scattering in proportion to the density of states in r²SCAN with spin-orbit coupling run on ThOs4B4 in P42/n, No. 86, temperature: 300, doping: 20 finished: n-type Seebeck coefficient S (n = 10²⁰ cm⁻³, T = 300 K, scattering rate ∝ DOS) = 53 uV/K, thermopower at p = 10²⁰ cm⁻³ and T = 300 K with a scattering rate proportional to the density of states = 20 uV/K
DFT-HSE06 run on Ba2Sc2O5 in Ima2, No. 46 finished: calculated band gap E_g = 4.2 eV
DFT-r2SCAN run on Zr3ZnO in Cmcm, No. 63 finished: formation energy from the elements = -1.3 eV/atom
DFT-r2SCAN run on stannite-type CuZn2InSe4, neutral Se-site vacancy (V_Se), Se-rich finished: E_f = 2.9 eV
r²SCAN+rVV10 run on Sc3Mg2Tc in Cmmm, No. 65 finished: formation energy from the elements = -0.1 eV/atom
DFT-r2SCAN run on NbSi in Cmcm, No. 63 finished: magnetization M = 0.0 μB per atom
DFT-HSE06 run on AgCuCdSnSe4 in I-4 finished: magnetization M = 0.0 μB per atom
DFT-r2SCAN run on Zr3Se in P42/n, No. 86 finished: magnetization M = 0.0 μB per atom
DFT-r2SCAN run on Hf5CN4(10-17) surface in R-3m, No. 166 finished: electron work function = 2.9 eV
DFT-r2SCAN run on Ni27GaSi26 in Pm-3m, No. 221 finished: bulk modulus K = 199 GPa
DFT-r2SCAN run on ThIr in Cmcm finished: cell volume per atom = 23 A^3/atom
DFT-HSE06 run on DyAsTe in Pnma, No. 62 (remark: 4f levels left out) finished: calculated band gap E_g = 0.5 eV
r²SCAN+rVV10 run on ε-InSe finished: theoretical density = 5.47 g cm⁻³, formation energy with respect to competing phases = -42 meV atom⁻¹, cohesive energy (E_coh) = 3.33 eV/atom [observed: InSe (phase not stated): density 5.55 g/cm³]
r²SCAN+D4 run on ScTe3 in Cmcm, No. 63 finished: magnetization M = 0.0 μB per atom
r²SCANh run on SrCa23Ti4O32 in Cmmm finished: magnetization M = 0.0 μB per atom
DFT-r2SCAN run on Co4Au5(110) surface in I4/mmm, No. 139 finished: specific surface energy = 1.1 J/m²
r²SCAN+U+rVV10 run on La4PtO8 in C2/m, (110) surface (remark: the crystal distorts in a learned potential) finished: VBM depth below vacuum (semi-local functional) = 3.41 eV, EA (semi-local DFT) = 1.08 eV
DFT-r2SCAN run on La3BiO6 in R-3, (12-32) surface finished: specific surface energy = 0.7 J/m²
r²SCAN+rVV10 run on AgHg24Zn7Se32 in I-42m finished: theoretical density = 7.52 g cm⁻³, formation energy with respect to competing phases = 33 meV atom⁻¹, cohesive energy (E_coh) = 2.20 eV/atom, DOS(E_F) = 0.19 per eV per atom
r²SCAN+rVV10 run on Mg5Te4S in I-4 finished: formation energy from the elements = -1.1 eV/atom
G0W0 from r²SCAN (with r²SCAN's spin-orbit coupling added) run on LaSb3Se6 in P21/m finished: calculated spin-orbit-corrected G0W0 minimum direct gap = 1.29 eV, calculated G₀W₀+SOC gap difference E_g(direct) − E_g(fundamental) = 0.10 eV
r²SCAN+rVV10 run on In2HfS3 in P21/m, No. 11 finished: theoretical density = 5.76 g cm⁻³, formation energy with respect to competing phases = 32 meV atom⁻¹, cohesive energy (E_coh) = 4.64 eV/atom, DOS(E_F) = 0.02 per eV per atom
DFT-r2SCAN run on Y4N3S in R-3m, No. 166, neutral N-site vacancy (V_N) finished: change in net magnetic moment per vacancy = 0.00 μ_B
DFT-r2SCAN run on Ca4ZnO5(130) surface in I4, No. 79 finished: ionization potential (IP) = 4.2 eV